DFT results

crystal  space group  theory  electronic density of states near the Fermi level (within about 0.4 eV) [states/eV per atom]
In3AsP2  P4mm  RPBE+D3  0.382